When a (100) slab of YPt₃As (#107) (film 8.0 angstroms in thickness) is calculated with HISS, the theoretical E_gap is 0.00 eV.
We ran DFT-HSE06 on a (100) slab of PdAu₄In (#12) (film 13.0 angstroms in thickness) and found that its theoretical E_gap is 0.00 eV.
We ran rev-vdW-DF2 on a (112̄0) slab of In₅AsSb₄ (#166) (film 4.2 angstroms in thickness) and found that its theoretical E_gap is 0.00 eV.
When the (11-20) surface of GaAl3BAs5 (R3m) (3.9 Å film) is calculated with DFT-HSE06, the theoretical E_gap is 2.25 eV.